DFT results

Formula, Symmetry, System, Functional, Remark, Result
titanium segregated at the W(001)∥TiN(001) coincidence interface, -, "solute coverage 1 atom per 0.80 nm², 8:9 coincidence cell, 45° rotation, TiN strained -0.2% and -0.2%", PBEsol, "the same calculation in r2SCAN missed its lab check; an idealized interface, with no sites tried inside the TiN", "Rice-Wang strengthening energy per solute atom (positive = strengthening, negative = embrittling), solute remaining on the TiN surface 3.61 eV"
V_Si near the interface of HfO2-capped SiO2 on Si0.5Ge0.5(001) strained to Si, -, "d = 7.4 Å from interface 1 on the Si0.5Ge0.5 side, upper Si0.5Ge0.5 (001) face contacting SiO2, 4×Si coordination", r2SCAN, one site in one model; one charge is only metastable; the defect moves or rebonds away from this site; a nearby site is lower; a lower state of another sort isn't counted; its rebonding leaves an atom further out short of a bond; not converged with the cell's size; the same calculation in HSE06 missed its lab check, +1/0 trap level above the Si0.5Ge0.5 valence band edge 0.86 eV; -1/-2 trap level above the Si0.5Ge0.5 valence band edge -0.79 eV
"bond-breaking step RhCl3* → RhCl2* + Cl* on oxygen-precovered rhodium (111), 9.9 O nm⁻²", -, slab cell with a surface area of 1.01 nm², harmonic transition-state theory on optB88-vdW//rev-vdW-DF2, "the same calculation in rev-vdW-DF2 missed its lab check on clean surfaces' barriers; the layer rearranges into a higher form than its reference, and a lower one may exist; the search may have missed a lower arrangement of the layer", "log₁₀ of the forward rate constant k_f (s⁻¹) at 200 °C 6.0; log₁₀ of the forward rate constant k_f (s⁻¹) at 300 °C 7.2; log₁₀ of the forward rate constant k_f (s⁻¹) at 400 °C 8.1; log10 of the backward rate constant in site⁻¹ s⁻¹ at 300 °C and unit coverages 10.3; base-10 logarithm of the reaction probability per incident gas molecule at 300 °C, if not blocked by the layer 0.0"
parallel-plate capacitor of wurtzite-type Al0.67Sc0.33N(0001) with both Pt(111) plates grounded, -, "8 cation planes thick, ordered alloy with zigzag chains of the rarer cation, fcc Pt strained to fit the film, abrupt single-domain model, polarized from bottom to top, with one added N atom in the top electrode, one per 55 Å², neutral cell, planes counted from the interface that the polarization points away from", r2SCAN+rVV10, not checked against measurements, "band shift due to the defect at cation plane 7, relative to E_F -0.21 eV; band shift due to the defect at cation plane 8, relative to E_F -0.15 eV"
O vacancy complexed with added hydrogen near the interface of a HfSiO4 film with its Si(001) substrate, -, interface 1 (upper Si(001) against HfSiO4) + 0.4 Å into a-HfSiO4, r2SCAN, one site in one model; shallow levels aren't counted, thermodynamically stable charge state across the entire band gap of Si 1 e
"hydroxylated m-HfO2(-111) with 2.3 terminal OH, 2.3 bridging OH and 2.3 H2O per nm²", -, "O atom (bonded to H and C; accepting an H bond from O, donating 2 H bonds to O) of intact adsorbed acetylacetone (enol), surface concentration Γ = 0.76 nm⁻²", r2SCAN ΔSCF on r2SCAN+rVV10 geometries, "not checked against measurements; at best metastable, as a reacted form is lower", core-level O 1s binding-energy shift relative to O bonded to H and C in gaseous Hacac 0.49 eV; initial-state part of the O 1s shift (relative to O bonded to H and C in gaseous Hacac) 1.59 eV; final-state (screening) part of the O 1s shift (relative to O bonded to H and C in gaseous Hacac) -1.10 eV
free-standing (101) slab of tetragonal (P42/nmc) ZrO2 with 6 cation layers, -, "Miller indices referred to the 3.6 × 3.6 × 5.2 Å cell, 2 H2O per face, 2 La_Zr + 1 V_O per 45 Å² surface cell, dopants in the middle layers", r2SCAN+rVV10, not checked against measurements, energy to incorporate lanthanum from hexagonal La2O3 while expelling monoclinic ZrO2 0.170 eV per La
reaction Ni(CH2CHCH2)(Cp)* → Ni(CH2CCH2)(Cp)* + H* on Ni-terminated δ-Ni2Si(100) (axes b < a < c) precovered with 7.6 H per nm², -, slab cell with a surface area of 1.05 nm², harmonic transition-state theory on rev-vdW-DF2, "this method missed its lab check on clean surfaces' barriers; the surface itself rearranges; the layer rearranges into a higher form than its reference, and a lower one may exist; only an estimate, as no saddle converged; may be too fast, as any rise to the separated fragments isn't counted", "base-10 logarithm of the reaction probability per incident gas molecule at 300 °C, if not blocked by the layer 0.0"
zinc-blende gallium monoarsenide, F-43m, "As on the Ga site neighboring Ga on the As site (As_Ga–Ga_As), charge -1, spin 1/2, about C3v symmetry, nucleus: Ga with 4 As at 2.45 to 2.46 Å, 6.11 Å from the atom with the most spin, mean of 6 alike", r2SCAN on HSE06 geometries, this charge is never the stable one, net spin within the atom's Voronoi cell 0.010 electrons
clean (111) surface of copper, -, "C atom (bonded to 3 H and C; one of 4 alike) of intact adsorbed Zr(NEtMe)4, surface concentration Γ = 0.67 nm⁻²", PBEsol ΔSCF on r2SCAN+rVV10 geometries, "not checked against measurements; the hole is probably overscreened in this small cell; a charge-transfer final state, so the main line may lie higher", "core-level C 1s binding-energy shift (relative to C bonded to 3 H and C in gaseous Zr(NEtMe)4, after adding the adsorbate-free surface's work function) 0.44 eV"
amorphous In-Ga-Zn oxide (In:Ga:Zn = 1:2:1), -, "O atom (bonded to 1 In and 2 Ga; 3.08 Å from the defect) at an O vacancy holding one H (charge -1; as H on metal; the missing O was bonded to 1 In, 1 Ga and 1 Zn; nearest metals Ga at 1.6 Å, Zn at 1.7 Å, In at 2.5 Å, Zn at 3.2 Å and Ga at 3.2 Å)", LAK on r2SCAN geometries, "such values missed their lab check; a learned potential made the glass; metals trap two of the electrons, and in HSE06 such forms are almost never as stable as charge +1", nuclear quadrupole coupling constant C_Q of ¹⁷O 5.42 MHz
reaction Ru(acac)2(CO)2* → Ru(acac)(CO)2* + acac* on Al-terminated RuAl(100) precovered with 14.9 Al per nm², -, "1.61 nm² cell, acac: acetylacetonate", harmonic transition-state theory on r2SCAN+rVV10//rev-vdW-DF2, "the same calculation in rev-vdW-DF2 missed its lab check on clean surfaces' barriers; the program warned about an electronic state; an adsorbed state may be short-lived; the layer is metastable; DFT didn't follow the whole path; may be too fast, as any rise to the separated fragments isn't counted", log₁₀ of the forward rate constant k_f (s⁻¹) at 200 °C 9.2; log₁₀ of the forward rate constant k_f (s⁻¹) at 300 °C 9.9; log₁₀ of the forward rate constant k_f (s⁻¹) at 400 °C 10.4
"slab model of the orthorhombic Pca21 Hf0.5Zr0.5O2 (001) surface (free-standing, 6 cation layers)", -, "polar axis c, Hf and Zr in alternating planes, 1×2 cell, with 2 OH⁻ on the positive face and 2 H⁺ on the negative face, doped with 2 Nd for Hf and 1 O vacancy per 53 Å² cell, dopants in the outermost cation layer at the negative face", LDA on r2SCAN+rVV10 geometries, not checked against measurements, ΔE_sol for host + hexagonal Nd2O3 → Nd-doped host + monoclinic HfO2 -0.593 eV per Nd
interstitial H in amorphous In2O3 (in cells of 150 atoms), -, "150-atom sample no. 1, Fermi level at the conduction band minimum, against ½H2", HSE06, a learned potential made the glass; not checked against measurements, "formation energy at the most stable site in charge state +1 -1.76 eV; lowest formation energy over sites at charge -1, considering only hydride configurations at -1 1.27 eV"
single In adatom at an A step (with a square microfacet) of Ru(0001), -, -, r2SCAN+rVV10, this method missed its lab check on metal adatoms; the slab's magnetism may be an artefact, "step-foot adsorption energy, E_ads = E(slab+atom) − E(slab) − E(atom) -4.486 eV"
single-layer WS2 with an amorphous HfO2 overlayer, -, O atom (bonded to 3 Hf at 2.00 to 2.18 Å; 2.4 Å from the defect's centre; 4.1 Å into the amorphous HfO2 from the interface) at an O vacancy (charge +1; spin moment 1 μB; 3.2 Å into the amorphous HfO2 from the interface) in a stack, PBEsol ΔSCF on HSE06+D3(BJ) geometries, atoms' shifts narrowly missed their lab check; one small model of the interface; the mean of any spin-split line, ΔBE(O 1s) vs. the interior mean of defect-free amorphous HfO2 0.35 eV
transition state in the aqueous oxidation of the Ge-H bond of GeH3-H by peracetic acid with HF, -, "3 further explicit waters, etchant at 1 mol/L, its parts already together, one-step oxidation; at this point: Ge-O forms, H-O forms, Ge-H breaks, O-O breaks and H transfer", B3LYP-D4/C-PCM, -, Ge–H(leaving group) distance 1.640 angstrom; modulus of the imaginary frequency ω_i 811 1/cm; forming Ge–O bond distance 2.992 angstrom; ∠(incoming group···central atom–leaving group) 7 degrees
amorphous In-Ga-Zn-O (In:Ga:Zn = 3:2:1), -, "O atom (bonded to 2 In and 2 Ga; 3.29 Å from the defect) at interstitial H (charge -1; as H on metal; nearest metals In at 1.8 Å, In at 2.2 Å, Ga at 3.0 Å, Zn at 3.6 Å and In at 3.7 Å)", HSE06 on r2SCAN geometries, such values missed their lab check; a learned potential made the glass; usually not the lowest form at this charge; includes a lasting rearrangement of the glass, nuclear quadrupole coupling constant C_Q of ¹⁷O 3.47 MHz
"two-layer HfSSe on ZrS2 heterostructure in the AbC AcB stacking, with Se-Hf-S sequence from the bottom in the top layer", -, "atomic planes listed from the bottom, A/B/C for anions, layers strained to share one in-plane unit cell", HSE06 on r2SCAN+rVV10 geometries, not checked against measurements, theoretical electronic band gap 1.32 eV
α-cristobalite SiO2(101) with 4.9 single silanols per nm², -, "band of the Si-O stretch of OH bonded to Si (mixed with the motion of the slab's own bonds; bend of OH bonded to Si; the higher in wavenumber of 2 such; one mode per cell) at the reacting site after the step O-HfI3* + H → O-HfI2* + HI (earlier: HfI4 binds at O-H and loses I as HI), 1.6 nm² cell", r2SCAN+rVV10, such values missed their lab check in r2SCAN+rVV10; the product may have lower forms, band position (harmonic approximation) 969 1/cm; harmonic wavenumber ν̃ of the deuterated analogue (D instead of H) 944 1/cm
titanium carbosilicide, P63/mmc, "Mn diffusion by exchange with a vacancy, substitutional on the Si site, paired with V_Si", PBEsol on r2SCAN geometries, -, "m_Mn, lowest-energy state 2.63 μ_B"
step CCHCC* → CHCC* + C* on θ-CuAl2(101) terminated by both Al and Cu, -, -, optB88-vdW//rev-vdW-DF2, the same calculation in rev-vdW-DF2 missed its lab check; the surface itself rearranges, activation energy from the adsorbed reactant 0.96 eV
Ti(N(CH3)2)3Cp adsorbed on Si-terminated C54-TiSi2(111) precovered with 17.6 Ti per nm², -, slab cell with a surface area of 1.82 nm², RPBE//rev-vdW-DF2, the same calculation in rev-vdW-DF2 missed its lab check on clean surfaces, E_form vs. Ti(N(CH3)2)3Cp(g) -0.95 eV
"a 4-atom Sb cluster on θ-TaN(0001), with a full layer of NH in the places of the next N", -, unreacted with the surface, r2SCAN+rVV10, this method missed its lab check; the program warned about an electronic state; the slab's magnetism may be an artefact; an idealized termination, E(heaped or upright) − E(flat-lying) -1.42 eV